Calculated properties

According to r2SCAN, an O atom (bonded to 1 In, 1 Ga and 2 Zn; 2.84 Å from the defect) at an O vacancy holding one H (charge +1; as H on metal; the missing O was bonded to 3 In and 1 Zn; nearest metals In at 2.1 Å, In at 2.1 Å, In at 2.5 Å, Zn at 2.7 Å and Ga at 3.1 Å) in a-InGaZnO4 (cooling rate 3 K/ps) (remark: not checked against measurements; a learned potential made the glass; without the cell's charged background, about 0.2 eV higher per unit of positive charge; with the core hole its sign may differ) has an O 1s binding energy shift in the initial-state approximation, relative to the O mean in the pristine film of 0.76 eV and an initial-state ΔBE(O 1s) vs. the same atom without the defect of 0.31 eV.
At the r²SCAN on r²SCAN+rVV10 geometries level, an unsupported (011) nanosheet comprising 8 cationic layers of m-HfO2 (P21/c) (H2O coverage of 1 per 37 Å² on each side) (remark: the same calculation in r2SCAN+rVV10 missed its lab check) shows a specific surface energy (mean of both faces, relative to the crystal and free H2O at 0 K) of 0.74 J/m^2 and a reaction energy per H2O taken up by the bare film (negative if exothermic) of -2.357 eV.
According to r²SCAN+rVV10, a surface Si atom (bonded to O and 2 C, and to Cl of the adsorbate; 1.4 Å below the adsorbate-free surface's top heavy atom) beside reacted BCl3 (split into CH3BCl2 (with CH3 from the slab, with no bond to the surface) and Cl (on Si)) on α-cristobalite SiO2(101) with 2.4 OSiMe3 and 2.4 OH per nm² (coverage 0.61 per nm²) (remark: one of several forms of this termination; other products may be lower) has a Si–O bond length of 1.65 Å, a min. Si-C bond distance of 1.84 Å, a longest Si–C bond length of 1.85 Å and a substrate–adsorbate bond distance d(Si–Cl) of 2.08 Å.
According to r²SCAN+rVV10, RuO4 adsorbed on H-terminated Si(111), with one H on each top Si atom (not dissociated, surface concentration 0.87E14 cm-2) (remark: at best metastable, as a reacted form is lower in r2SCAN+rVV10; a bond of the surface opens) has a d_min(O_ads-Si_surf) of 1.70 Å and a maximum change in Ru–O bond length upon adsorption of 0.219 Å.
At the optB88-vdW//rev-vdW-DF2 level, the splitting of surface-bound CH3C(O)2CHC(CH3)O into surface-bound acac and one O adatom on the (0001) face of ruthenium (acac: acetylacetonate) (remark: not checked against measurements) shows a ΔE_rxn (species adsorbed separately) of -1.15 eV.
At the HSE06-D3(BJ) level, the band of the O-H stretch of weakly hydrogen-bonded OH bonded to two Al (mixed with the O-H stretch of hydrogen-bonded OH bonded to two Al; one mode per cell) at the reacting site after the step O-H* + SiMe3Cl → O-SiMe3* + HCl on hydroxylated α-Al2O3(0001), with 15.3 bridging OH per nm² (1.4 nm² cell) (remark: the product may have lower forms) shows a bond length averaged over the stretching bonds of 0.954 Å.
According to HSE06, a vacancy of In next to interstitial H in bixbyite In2O3 (Ia-3) (charge -1, spin 1/2, on the In site with 6 O at a mean 2.19 Å, about C1 symmetry, nucleus: H with 1 O at 0.98 Å, part of the defect, 3.6 Å from the atom with the most spin) (remark: this charge is never the stable one) has an isotropic component of the ¹H hyperfine tensor of 0.03 MHz, a ¹H dipolar hyperfine coupling T (A∥ = a_iso + 2T) of 1.65 MHz and a N↑ − N↓ in the atom's Voronoi cell of -0.001 electrons.
According to HSE06, interstitial O in beta-gallium oxide (#12) (charge +1, spin 1/2, about C1 symmetry, nucleus: O with 1 O at 1.31 Å and 1 Ga at 2.00 Å, part of the defect and with the most spin) has a ¹⁷O isotropic hyperfine coupling constant of -47.1 MHz, an anisotropic ¹⁷O hyperfine coupling constant b (A∥ = a + 2b) of -92.1 MHz, a nuclear quadrupole coupling constant of ¹⁷O of 14.7 MHz, a η_EFG of 0.89, a N↑ − N↓ in the atom's Voronoi cell of 0.510 electrons and a l = 0 projected spin population in the atom's PAW sphere of 0.009 electrons.
At the transition-state theory on rev-vdW-DF2//r²SCAN+rVV10 level, the reaction RuCp2 → C10H9Ru* + H* (by C-H scission, on the surface's metal atoms; RuCp2 = bis(cyclopentadienyl)ruthenium) at a full inhibitor layer of bis(dimethylamino)dimethylsilane (bound by SiMe2(NMe2)2 → SiC4H12N* + C2H6N*; 1.1 per nm²), less one molecule per cell, on bare (100) face of TiN (A = 1.78 nm², P = 10 Pa) (remark: not checked against measurements; an unconfirmed saddle; with estimated vibrations) shows an Arrhenius activation energy Ea with the adsorbed state as initial state, T = 250 °C of 0.84 eV, a lg(k/s⁻¹) for the reaction starting from the adsorbed state, 250 °C of 4.7 and a log10 of the reactive sticking probability at 250 °C of -6.0.
At the harmonic transition-state theory on RPBE//rev-vdW-DF2 level, the reaction SiClN(C(CH3)(NCH(CH3)2))(CH(CH3)2)* → iPr-amd* + SiCl* on Si-terminated NiSi2(111) (iPr-amd: N,N'-diisopropylacetamidinate) (remark: the barrier may be too low, as DFT didn't follow the whole path) shows a log10 of the forward rate constant in s⁻¹ at 200 °C of 7.1, a log10 of the forward rate constant in s⁻¹ at 300 °C of 8.2, a log10 of the forward rate constant in s⁻¹ at 400 °C of 8.9 and a log10(k_rev/s⁻¹) at 300 °C, per site at unit coverages of 6.2.